Calculated properties

The reaction Ru(EtCp)2 → C14H17Ru* + H* (by C-H scission, on the surface's metal atoms; Ru(EtCp)2 = bis(ethylcyclopentadienyl)ruthenium) at a full inhibitor layer of isopropanol (bound by iPrOH → C3H7O* + ½ H2; 5.0 per nm²), less one molecule per cell, on TiN (100), bare (1.78 nm² supercell, gas pressure 10 Pa) was studied in transition-state theory on r2SCAN+rVV10 (remark: not checked against measurements; with estimated vibrations), where its activation energy of the reaction from the adsorbed state, from the local Arrhenius slope at 250 °C equals 1.95 eV, its log10 of the prefactor of the reaction from the adsorbed state in s⁻¹ at 250 °C equals 13.5, its log10 of the surface reaction rate constant relative to the adsorbed state, k in s⁻¹, T = 250 °C equals -5.3, its log10 k$_r$ (reverse reaction, k$_r$ in s⁻¹) at 250 °C equals 2.9 and its log10 of the reaction probability at 250 °C equals -18.0.

Within r2SCAN-D4//ωB97X-D3(BJ), the gas-phase DEA channel NbO(NH$_2$)$_3$ + e⁻ → NbO(NH$_2$)$_2$ + NH$_2$⁻ (remark: not checked against measurements; a structure keeps a stray imaginary mode) is found to have a 0 K thermochemical limit for the reaction of 3.36 eV.

Within ωB97M-V//ωB97X-D3(BJ), gaseous TeH(NCO) (name: hydrido(isocyanato)tellurium) is found to have a Te 5p character of the excess-electron orbital in the relaxed anion of 70 %, a N 2p character of the excess-electron orbital in the relaxed anion of 14 %, an O 2p character of the excess-electron orbital in the relaxed anion of 6 % and an RMS orbital radius of the additional electron in the relaxed negative ion of 2.1 Å.

Interstitial As in 4H-SiC (P63mc) (in the lowest form on its migration path) was studied in DFT-r2SCAN (remark: a rival form or path lies close; not checked against measurements), where its Ω$_{rel}$ for q = +1 with E$_F$ at the valence-band maximum equals 28.3 Å^3 and its relaxation volume in charge state +1 with the Fermi level at the conduction band minimum equals 28.7 Å^3.

Within DFT-r2SCAN, a Zn atom (bonded to 4 O; 2.49 Å from the defect) at an O vacancy (charge +2; the missing O was bonded to 2 Ga and 1 Zn; nearest metals Ga at 1.6 Å, Zn at 1.9 Å, Zn at 2.5 Å, Ga at 2.8 Å and Zn at 3.1 Å) in amorphous-phase InGaZnO$_4$ (remark: not checked against measurements; a learned potential made the glass; includes a lasting rearrangement of the glass; without the cell's charged background, about 0.2 eV higher per unit of positive charge; with the core hole its sign may differ) is found to have a Zn 1s BE shift (initial state only) vs. mean Zn BE of the defect-free film of 0.03 eV and an initial-state Zn 1s core-level binding energy shift relative to the same atom in the defect-free structure of 0.54 eV.

P42/nmc tetragonal Hf$_{0.5}$Zr$_{0.5}$O$_2$, Lu on 6.25% of cation sites, compensating O vacancies on 1.56% of O sites (lattice-matched to the polar phase's (111) plane under 0% biaxial strain, own minimum-energy orientation, cation disorder from a single Hf$_{15}$Zr$_{15}$Lu$_2$O$_{63}$ SQS) was studied in r2SCAN+rVV10, where its Bader charge of Lu (average) equals 2.24 e, its Bader charge of Hf (average) equals 2.73 e, its Bader charge of Zr (average) equals 2.70 e and its Bader charge of O (average) equals -1.36 e.

Within rev-vdW-DF2, the reaction CH2OH* → CH2* + OH* on Ni(111) (remark: this method missed its lab check) is found to have an activation energy (E$_a$) relative to the adsorbed reactant state of 0.63 eV.

Within HSE06 (relaxed in HSE06), O interstitial in amorphous In-Ga-Zn-O (In:Ga:Zn = 2:1:3) (where, in charge state 0, a peroxide bond joins an O lying 2.09 and 2.19 Å from two In atoms to an O lying 2.20 Å from In and 2.24 Å from Zn) (remark: a learned potential made the glass; not checked against measurements, and a related check on crystals missed; the RPA puts such levels lower in energy; one site in one model) is found to have a trap depth E$_c$ − E$_t$ (0/-2) of 0.96 eV.

Within PBEsol on HSE06 geometries, the vacancy–vacancy complex (V$_{\mathrm{B}}$–V$_{\mathrm{N}}$) in c-boron nitride (defect charge +2, total spin 1, approximate point group C3v) (remark: such values missed their lab check; not corrected for spin contamination) is found to have a spin-spin contribution to the zero-field splitting D of 3346 MHz and a magnitude of the transverse zero-field splitting from dipolar spin-spin coupling alone of 0.00 MHz.

an isolated neutral Sr–Hg atom pair (lowest electronic state found, head-on collision, vs. center-of-mass energy) was studied in scalar-relativistic Hartree-Fock (remark: not checked against measurements), where its closest-approach distance at 1000 eV equals 0.725 Å and its closest-approach distance at 3000 eV equals 0.527 Å.

Ru(0001) with adsorbed CH$_2$CHCHO was studied in optB88-vdW//rev-vdW-DF2 (remark: the same calculation in rev-vdW-DF2 missed its lab check on binding energies), where its ΔG of adsorption at 200 °C and a pressure of 10 Pa, harmonic adsorbate model equals -0.93 eV, its ΔG of adsorption at 300 °C and a pressure of 10 Pa, harmonic adsorbate model equals -0.65 eV and its ΔG of adsorption at 400 °C and a pressure of 10 Pa, harmonic adsorbate model equals -0.36 eV.

Within transition-state theory with Eckart tunneling on ωB97M-V//ωB97X-D3(BJ), the gas-phase ligand exchange Pt(MeCp)(CH3)3 + AlCl3 → Pt(MeCp)(CH3)2Cl + Al(CH3)Cl2 (remark: not checked against measurements) is found to have a log10(k$_∞$/cm³ molecule⁻¹ s⁻¹) at 100 °C of -23.6, a log10(k$_∞$/cm³ molecule⁻¹ s⁻¹) at 200 °C of -22.0, a log10(k$_∞$/cm³ molecule⁻¹ s⁻¹) at 300 °C of -20.9 and a log10(k$_∞$/cm³ molecule⁻¹ s⁻¹) at 400 °C of -20.1.

SiH$_2$I(a) → SiHI(a) + H(a) on the Cu(111) facet was studied in harmonic transition-state theory on RPBE//rev-vdW-DF2, where its log10 k$_f$(200 °C) in s⁻¹ equals 7.3, its log10 k$_f$(300 °C) in s⁻¹ equals 8.1, its log10 k$_f$(400 °C) in s⁻¹ equals 8.7 and its log₁₀(k_−1/s⁻¹), reverse step, per site with θ = 1 for each reacting adsorbate, T = 300 °C equals 10.1.

Within PBEsol on r2SCAN geometries, calcium replacing zinc at the prismatic stacking fault on the (11-20) plane in hexagonal zinc oxide (ZnO) (No. 186) (R = 1/2[1-101], q = 0) (remark: not checked against measurements) is found to have a ΔE$_{seg}$ (site adjacent to the fault plane, nearest position, negative = segregation favored) of -0.122 eV.

A surface Al atom (bonded to 6 O; 0.7 Å below the adsorbate-free surface's top heavy atom) beside the adsorbed product of the step Hf(NEtMe)4 → Hf(NEtMe)3* + NEtMe* on pristine (0001) facet of α-phase Al$_2$O$_3$ (at a coverage of 0.73/nm²) was studied in HSE06 ΔSCF on r2SCAN+rVV10 geometries (remark: its lab check passed, but had no case like this; the product may have lower forms), where its Al 2p3/2 BE shift from the substrate signal equals -0.09 eV.

breaking of the Ge–Si bond in the SiGe model compound Ge(SiH$_3$)(OH)$_2$-SiH$_3$ by HF combined with ethanoic acid under aqueous conditions (extra explicit H2O: 3, etchant: 1 mol/L, preassociated, mechanism: associative) was studied in ωB97M-V/SMD//B3LYP-D4 (remark: this method missed its lab check; ωB97M-V's barriers for Ge and SiGe are far above those from measured etch rates), where its electronic part (gas phase) of the Gibbs activation barrier at 25 °C equals 106.5 kJ mol⁻¹, its continuum solvation contribution to ΔG‡ at 25 °C equals -21.4 kJ mol⁻¹, its ΔZPVE term in ΔG‡ (25 °C) equals 1.0 kJ mol⁻¹, its thermal enthalpy contribution to ΔG‡ at 25 °C equals 0.2 kJ mol⁻¹ and its contribution of the entropy of activation to ΔG‡ at 25 °C (−TΔS‡) equals 53.8 kJ mol⁻¹.

the gas-phase dissociative electron attachment e⁻ + AlCpCl → AlCl + Cp⁻ was studied in CCSD(T)//ωB97X-D3(BJ) (remark: not checked against measurements), where its 0 K thermochemical limit for the reaction equals -0.27 eV.

the gas-phase electron-impact dissociative ionization e + MoOClBr → MoClBr⁺ + O + 2e was studied in PBE0-D3(BJ)//ωB97X-D3(BJ) (remark: not checked against measurements), where its 0 K thermochemical limit for the reaction equals 14.95 eV.

MnP-type PdSi(010) with 8.0 O atoms per nm², deposited at random and annealed (mean of 2 samples, 137 Å² surface cell) was studied in PBEsol + Boltzmann transport (remark: the same calculation in r2SCAN missed its lab check on pure metals), where its complement of the specularity parameter, 1 - p (0 for specular scattering) equals 0.898, its excess resistivity × film thickness per surface, thick-film limit, mean over current directions equals 20.99 μΩ cm nm, its (ρ − ρ$_{bulk}$)·d per surface of a thick film, current parallel to [100] equals 15.22 μΩ cm nm and its (ρ − ρ$_{bulk}$)·d per surface of a thick film, current parallel to [001] equals 26.82 μΩ cm nm.

A selenium substitutional (Se$_{\mathrm{Si}}$) in silicon (Si) (defect charge of +2) was studied in DFT-PBEsol (remark: from a small supercell, whose images affect the defect strongly), where its isotropic on-site force constant of Se equals 7.6 eV/Å².

Within r2SCAN+rVV10 on rescaled PBEsol geometries, the step along [010] on the Al-ended (100) surface of NiAl (Pm-3m) (unreconstructed, one layer high) (remark: not checked against measurements; not converged with the slab's thickness or the k-mesh; fitted to a few narrow terraces) is found to have a step-step interaction coefficient A (energy per unit length A/w², terrace width w) of 772 meV Å.

Within DFT-r2SCAN, an O atom (neighbours Ga at 1.83 Å (which has 3 O), Zn at 1.90 Å (4 O), Zn at 2.02 Å (5 O); 2.44 Å from the defect) at an O vacancy holding one H (charge -1; as H on metal; the missing O was bonded to 2 Ga and 1 Zn; nearest metals Ga at 1.8 Å, Zn at 1.9 Å, Ga at 2.7 Å, Ga at 3.1 Å and Ga at 3.4 Å) in amorphous multicomponent oxide with In, Ga and Zn cations in a mole ratio of 1:1:4 (remark: not checked against measurements; a learned potential made the glass; it may ionize in a larger cell; metals trap two of the electrons, and in HSE06 such forms are almost never as stable as charge +1; without the cell's charged background, about 0.2 eV higher per unit of positive charge; with the core hole its sign may differ) is found to have an O 1s BE shift (initial state only) vs. mean O BE of the defect-free film of -0.72 eV and an initial-state O 1s core-level binding energy shift relative to the same atom in the defect-free structure of -0.37 eV.

Within rev-vdW-DF2, CF$_3$C(O)O(a) → CF$_3$CO(a) + O(a) on the Ir(111) facet is found to have a breaking C-O bond distance at the TS of 1.92 Å, a magnitude of the TS imaginary frequency with the slab atoms held fixed of 254 cm^-1, a q$_{Bader}$(ads) at the TS of -1.01 e and a ΔZPE‡ (forward) of -0.09 eV.

the gas-phase DEA reaction e⁻ + PO → P⁻ + O was studied in PBE0-D3(BJ)//ωB97X-D3(BJ) (remark: not checked against measurements), where its 0 K thermochemical limit for the reaction equals 5.18 eV.

Within r2SCAN-D4//ωB97X-D3(BJ), the gas-phase dissociative electron attachment e⁻ + SiH(NHtBu)2 → SiH(NHtBu) + NHtBu⁻ (remark: not checked against measurements) is found to have a 0 K thermochemical limit for the reaction of 1.90 eV.

Within CCSD(T)//PBE0-D3(BJ), the gas-phase reaction Ta(NtBu)I3 → Ta(NtBu)I2 + I is found to have a bond dissociation enthalpy at 298 K of 337.4 kJ mol⁻¹.

The etch step ClF3(g) → ClF (on 1 O) + 2 F (each on 1 Hf) (ClF3 breaking its Cl-F bond) on bare monoclinic HfO2(-111) (1.31 nm² cell) was studied in RPBE//r2SCAN+rVV10 (remark: not checked against measurements), where its E$_{ads}$ before reaction (negative = bound) equals -0.28 eV and its reaction energy from the separated reactants to the product equals -2.47 eV.

A Ga atom (bonded to 4 O; to 5 O without the defect; 3.85 Å from the defect) at interstitial H (charge -1; as H on metal; nearest metals Ga at 1.6 Å, Ga at 1.7 Å, Ga at 2.5 Å, Ga at 2.6 Å and Ga at 3.2 Å) in amorphous-phase Ga$_2$O$_3$ was studied in LAK on r2SCAN geometries (remark: such values missed their lab check; a learned potential made the glass; usually not the lowest form at this charge), where its C_Q(⁷¹Ga) equals 15.5 MHz.

gaseous SiMe3(acac)⁺ (doublet, in loosely held pieces, cation of: (acetylacetonato)trimethylsilane) was studied in ωB97X-D3(BJ), where its zero-point vibrational energy (ZPVE) equals 6.021 eV.

anatase TiO2 with 1 N for O and 1 interstitial H in 16 formula units (lowest arrangement found, stress-free, space group Pm, the ideal anatase cell's axes a ≤ b) was studied in r2SCAN+rVV10 (remark: this method missed its lab check), where its soft-mode frequency ω$_s$ in the a direction equals 242 cm^-1, its ω$_{soft}$ (E ∥ b) equals 245 cm^-1, its soft TO mode frequency for E ∥ c equals 337 cm^-1, its fraction of the a-axis ionic permittivity due to the soft mode equals 0.16, its b-axis soft-mode contribution normalized to the b-axis ionic dielectric constant equals 0.64 and its relative weight of the soft mode in the phonon part of the permittivity (E ∥ c) equals 0.89.

Within r2SCAN + Boltzmann transport, cubic MgAg$_2$In (No. 225) (remark: this method missed its lab check; the lattice has imaginary phonons at 295 K in one or more functionals) is found to have an electron-phonon resistivity ρ$_e$-ph at T = 295 K of 6.04 μΩ-cm, an electron-phonon resistivity ρ$_e$-ph at T = 373 K of 7.69 μΩ-cm and an electron-phonon resistivity ρ$_e$-ph at T = 673 K of 14.0 μΩ-cm.

hexagonal Re$_2$C (No. 194) was studied in DFT-r2SCAN (remark: not checked against measurements), where its Fermi surface area (both spin channels included) equals 27.8 Å⁻², its Fermi velocity averaged over the Fermi surface equals 8.63 ×10⁵ m/s and its DOS at E$_F$ equals 0.232 states/(eV atom).